Simulation summary

Crystal & Symmetry & Theory & Result \\
\hline
Ge1 Ru9 Sb8 Zn6 & Fm-3m & r2SCAN+rVV10 & incompressibility 156 GPa \\
Al6 Bi2 C12 Hf3 Na1 Zr6 & P-3m1 & r²SCAN & computed bandgap 0.00 eV \\